| crystal | symmetry | case | functional | remark | atomic spin population (Voronoi partitioning) [electrons] |
|---|---|---|---|---|---|
| diamond cubic silicon | Fd-3m, No. 227 | (Ga$_{\mathrm{Si}}$ + Zn$_{\mathrm{Si}}$) complex, charge 0, spin 1/2, about Cs symmetry, nucleus: Si with 3 Si at 2.32 to 2.36 Å and 1 Zn at 2.39 Å, with the most spin, mean of 2 alike | r²SCAN on HSE06 geometries | probably depends on the cell's size | 0.105 |